DFT results

Mg₃Ir₂CuIn₃ (#189) was studied in HSE06 (remark: doubtful), where its density of states within about 0.2 eV of the Fermi level equals 0.367 states/eV per atom. Within LDA, a (112̄0) slab of MgB (#166) (7.8 Å film) is found to have a density of states within about 0.2 eV of the Fermi level of 0.292 states/eV per atom. Within mBEEF, Ba₂CuO₄ (#139) is found to have a density of states within about 0.2 eV of the Fermi level of 0.435 states/eV per atom. Y₂Ga₂Se (#166) was studied in r²SCAN-L, where its density of states within about 0.2 eV of the Fermi level equals 0.228 states/eV per atom. Within r2SCAN, a (010) slab of Fe₄Co (#69) (4.0 Å film) is found to have a density of states within about 0.2 eV of the Fermi level of 0.836 states/eV per atom and a largest spin moment on one atom of 3.018 μB. Within HISS, a 2D sheet of Ti₂PS₂ (#166) (3 layers) is found to have a density of states within about 0.2 eV of the Fermi level of 0.360 states/eV per atom. Within r2SCAN, a (010) slab of Zr₆N₅O (#12) (14.5 Å film) is found to have a density of states within about 0.2 eV of the Fermi level of 0.458 states/eV per atom. Within LDA, a (0001) slab of AsTe₂ (about 11 Å thick, with S for the outermost Te) (remark: doubtful) is found to have a density of states within about 0.2 eV of the Fermi level of 0.427 states/eV per atom. A (112̄0) slab of AuSb (#166) (6.1 Å film) was studied in HSE06, where its density of states within about 0.2 eV of the Fermi level equals 0.450 states/eV per atom. Within r²SCAN+D3(BJ)-ATM, Ti₃TaNb (#12) is found to have a density of states within about 0.2 eV of the Fermi level of 1.279 states/eV per atom. NbInS2 (P-6m2) was studied in optB86b-vdW, where its density of states within about 0.2 eV of the Fermi level equals 0.359 states/eV per atom and its mean Fermi velocity equals 4.307 10⁵ m/s. A (010) slab of ZrMoSi (#62) (7.0 Å film) was studied in PBEsol, where its density of states within about 0.2 eV of the Fermi level equals 0.616 states/eV per atom.